First-principles data

## cubic InP [No. 216], N–vacancy defect pair (N$_{P}$–V$_{In}$), charge -3, atom: P with 3 In at 2.52 to 2.53 Å, 2.2 Å from the defect
r²SCAN ΔSCF results
remark: such values missed their lab check, which had only other elements; one k-point can split like atoms by about 0.3 eV
ΔBE(P 2p) vs. defect-free bulk: -1.20 eV
initial-state component of the phosphorus 2p XPS chemical shift, referenced to the defect-free host: -1.17 eV
ΔE$_B$(P 2p) due to final-state effects (vs. the pristine host): -0.03 eV

## zincblende GaP, Y atom occupying a Ga lattice site, charge 0, atom: P with 3 Ga at 2.34 Å and 1 Y at 2.63 Å, 2.6 Å from the defect
PBEsol ΔSCF on r²SCAN geometries results
remark: such values missed their lab check, which had only other elements; one k-point can split like atoms by about 0.3 eV
ΔBE(P 2p) vs. defect-free bulk: -0.48 eV